r2SCAN on r2SCAN+rVV10 geometries run on hydroxylated m-HfO2(-111) with 2.3 terminal OH, 2.3 bridging OH and 2.3 H2O per nm², reacted NF3 (split into FNO (with O from the slab, with no bond to the surface) and 2 × F (on Hf)), coverage 0.76 per nm² (remark: other products may be lower) finished: adsorption-induced vacuum level shift ΔE_vac (relative to the surface without adsorbate) = 0.36 eV
optB88-vdW//rev-vdW-DF2 run on the reaction Co(CO)3(NO)* → Co(CO)2(NO)* + CO* on Si-terminated CoSi2(111) precovered with 8.1 H per nm², 1.12 nm² cell (remark: the same calculation in rev-vdW-DF2 missed its lab check on clean surfaces' barriers; counts from the reactant's rearranged layer; the top may be too high, as its layer is in a higher form than the reactant's; any barrier to entering the layer is left out) finished: apparent activation barrier, referenced to the gas-phase reactant = 0.21 eV
r2SCAN meta-GGA run on a-In2O3, In atom (bonded to 6 O at 2.12 to 2.26 Å), defect-free, quenched sample 5 (remark: such values missed their lab check, which had only other elements; a learned potential made the glass) finished: ¹¹⁵In nuclear quadrupole coupling constant (C_Q) = 192 MHz, EFG asymmetry parameter η = 0.70
PBEsol on HSE06 geometries run on orthorhombic Hf0.5Zr0.5O2(100) on amorphous SiO2, O vacancy with added 2 H (charge +2; at the interface; nearest its centre are H at 1.2 Å, O at 1.9 Å and H at 2.1 Å) in a stack (remark: atoms' shifts narrowly missed their lab check; one small model of the interface; the alloy is an ordered stand-in) finished: initial-state shift in the 1s binding energy of one oxygen atom caused by the defect centered 3.1 Å away = 0.72 eV, change in O 1s binding energy on introducing the defect (initial-state model, single atom, lower in value of 2 kinds of site 3.4 Å from the defect centre) = 0.39 eV, initial-state O 1s BE shift due to the defect for the atom with the higher of 2 distinct values 3.4 Å from its center = 0.55 eV, initial-state shift in the 1s binding energy of one oxygen atom caused by the defect centered 3.8 Å away = 0.52 eV, initial-state shift in the 1s binding energy of one oxygen atom caused by the defect centered 4.0 Å away = 0.58 eV, initial-state shift in the 1s binding energy of one oxygen atom caused by the defect centered 4.7 Å away = 0.49 eV
RPBE on rescaled r2SCAN geometries run on cubic Mo [Im-3m], interstitial H paired with Si substituting for Mo, 108-site supercell, 4.75 Å apart, sharing 1 host neighbour, H beside 4 Mo (remark: not checked against measurements) finished: Eb (positive if bound) = 0.015 eV
r2SCAN meta-GGA run on C dangling bond back-bonded to three Si atoms near the interface of SiO2 on the polar (0001) and (000-1) faces of 4H-SiC, 0.8 Å into the 4H-SiC from interface 2, the C face, (000-1), of 4H-SiC against SiO2, total charge 0, reaction: C• + H2S → C-SH + H (remark: one path at one site in one model; the bonds that change differ from those named; not checked against measurements) finished: forward energy barrier = 2.32 eV
r2SCAN meta-GGA run on amorphous Ga-Zn oxide (Ga:Zn = 5:1), O atom (bonded to 2 Ga and 1 Zn; 3.33 Å from the defect) at an O vacancy (charge +2; the missing O was bonded to 3 Ga and 1 Zn; nearest metals Zn at 2.3 Å, Ga at 2.4 Å, Ga at 2.5 Å, Ga at 2.6 Å and Ga at 3.2 Å) (remark: not checked against measurements; a learned potential made the glass; includes a lasting rearrangement of the glass; without the cell's charged background, about 0.2 eV higher per unit of positive charge; with the core hole its sign may differ) finished: initial-state O 1s core-level binding energy shift relative to the O average in the defect-free film = 0.31 eV, ΔEB(O 1s, initial state) with respect to the same site in the defect-free cell = -0.05 eV
r2SCAN with a full core hole run on amorphous In-Ga mixed oxide with a molar In-to-Ga ratio of 1:2, O atom (of a hydroxyl; neighbours Ga at 1.90 Å (which has 4 O), Ga at 2.15 Å (6 O), In at 2.59 Å (5 O); H at 0.986 Å; 0.99 Å from the defect) at interstitial H (charge +1; as a hydroxyl; nearest metals Ga at 2.3 Å, Ga at 2.7 Å, In at 2.7 Å, Ga at 2.8 Å and Ga at 2.9 Å), 1 eV broadening, energy scale calibrated to ZnO's measured peak (remark: not checked against measurements; a learned potential made the glass; includes a lasting rearrangement of the glass) finished: O K-edge XANES peak height (absolute cross section, peak 1 of 2) = 0.83 Mb, X-ray absorption cross-section σ at the 2nd of 2 O K-edge peaks = 1.19 Mb